Calculated properties

- Ru(10-10) with 1.1 O per nm² on its terrace, etch step *Ru + *O → RuO(g) (the Ru is an adatom, and takes O from the terrace), 0.92 nm² cell: rev-vdW-DF2//r2SCAN+rVV10 (remark: not checked against measurements; a structure isn't fully relaxed; its electronic state is in doubt; r2SCAN+rVV10's magnetism here may be an artefact; the open-shell product is less sure) desorption energy of the gaseous product 6.51 eV
- aqueous half-reaction [WO2Cl2(OH)2]²⁻ + e⁻ ⇌ [WO3Cl2]³⁻ + H2O: r2SCAN-D4/SMD//B3LYP-D4 with 12 explicit outer waters (remark: the method's mean absolute error on like measurements is 0.30 V; a species may have a lower form) standard reduction potential vs SHE -1.84 V
- amine-functionalized monoclinic HfO2(001) bearing 3.8 bridging NH2 and 3.8 bridging OH groups per square nanometer, N atom (bonded to 2 C and Hf, and to Hf of the surface) of intact adsorbed Hf(NMe2)4, adsorbed at an areal density of 0.95/nm²: HSE06 ΔSCF on r2SCAN+rVV10 geometries (remark: its lab check passed, but had no case like this; the surface is metastable, as it has a lower form; at best metastable, as a reacted form is lower) core-level N 1s binding energy (from the vacuum level of the adsorbate-free surface, calibrated to one measured line) 401.90 eV
- interstitial H near the interface of Si3N4 on GaN(1-100), 1.3 Å into the amorphous Si3N4 from interface 2, bonded to 1 N at charge +1, bonded to 1 Si at charge -1: HISS (remark: one site in one model; a metastable level in HSE06; the H stays a proton, with its electrons on the stack's own atoms; the same calculation in HSE06 missed its lab check) transition level above valence band of GaN (0/-1) 2.80 eV
- Ca- and Ta-codoped o-Hf0.5Zr0.5O2 (Pca2₁), Ca at 3.12% and Ta at 6.25% of the cation sublattice, zero pressure, one Zr15Hf14Ta2CaO64 SQS: r2SCAN+rVV10 (remark: not checked against measurements) lattice constant a 5.252 Å, lattice constant b 5.037 Å, lattice constant c 5.064 Å
- amorphous InGaZnO_x (In/Ga/Zn molar ratio 1/3/2), Zn atom (with a share of the trapped electrons; neighbours O at 1.94, 1.98 and 2.09 Å; nearest metal In at 2.59 Å; 1.91 Å from the defect) at an O vacancy (charge 0; the missing O was bonded to 2 In, 1 Ga and 1 Zn; nearest metals In at 1.8 Å, Zn at 1.9 Å, In at 2.3 Å, Zn at 3.2 Å and Ga at 3.2 Å): HSE06 ΔSCF on r2SCAN geometries (remark: not checked against measurements; a learned potential made the glass; includes a lasting rearrangement of the glass) core-level Zn 2p binding-energy shift (relative to its element's mean in the defect-free film) -0.39 eV
- perovskite-type PbTiO3 in which zirconium replaces 4 of the titanium atoms in 8 formula units, one SQS realization, σ = 0, space group Cc: r2SCAN+rVV10 (remark: not checked against measurements) effective coordination number of Ti 4.8, largest displacement of Ti from its ideal site 0.31 Å, mean bond length of Zr 2.079 Å, shortest bond of Zr 2.016 Å, effective coordination number of Zr 5.7, largest displacement of Zr from its ideal site 0.22 Å
- reaction of InF3 with CH3SH to form In(CH3S)F2 and HF in the gas phase: transition-state theory with Eckart tunneling on ωB97M-V//ωB97X-D3(BJ) (remark: this method missed its lab check on rates; in ωB97M-V at 300 °C it's limited by collisions, so only an upper bound; overstated, as the saddle lies below the reactants) log10 of the reaction probability per collision (100 °C, high-pressure limit) 0.0, log10 of the reaction probability per collision (200 °C, high-pressure limit) 0.0, log10 of the reaction probability per collision (300 °C, high-pressure limit) 0.0, log10 of the reaction probability per collision (400 °C, high-pressure limit) -0.2
- wurtzite Ga0.67Sc0.33N(0001) film sandwiched between Ta-terminated TaC(111) electrodes under short-circuit conditions, film thickness 8 cation planes, less abundant cation ordered in zigzag chains, rock-salt-structured TaC strained in-plane to match the film, atomically sharp interfaces, single-domain state: LDA on r2SCAN+rVV10 geometries (remark: not checked against measurements) out-of-plane electric field in the film (negative if it opposes the polarization) -4.2 MV/cm
- 2H-aluminium nitride, Hf–Y complex (Hf(Al)–Y(Al)), charge -1, spin 1, about Cs symmetry, nucleus: Al with 4 N at 1.86 to 1.93 Å, 3.05 Å from the atom with the most spin: HSE quadrupole coupling eQVzz/h of ²⁷Al -3.13 MHz, field-gradient asymmetry η 0.40, net spin on the atom (in its Voronoi cell) 0.014 electrons, net s spin on the atom (in its PAW sphere) 0.004 electrons, net p spin on the atom (in its PAW sphere) 0.003 electrons, net d spin on the atom (in its PAW sphere) 0.003 electrons
- NO on NH-terminated θ-TaN(0001), a complete NH layer occupying the next N sites, molecular adsorption, coverage 1.12 nm⁻²: r2SCAN+rVV10 (remark: an idealized termination; a bond of the surface opens) net Bader charge on the adsorbate -0.36 e, work function change on adsorption 0.88 eV, magnitude of the adsorbate's Hirshfeld spin moment 0.00 μB
- Cl/Si(111) (1 ML, one Cl on each top Si), O atom (bonded to 2 Si of the surface) of reacted H2O2 (split into H2O (with no bond to the surface) and O (on Si)), adsorbed at an areal density of 0.87/nm²: PBEsol ΔSCF on r2SCAN+rVV10 geometries (remark: other products may be lower) core-level O 1s binding energy (from the vacuum level of the adsorbate-free surface, calibrated to one measured line) 536.74 eV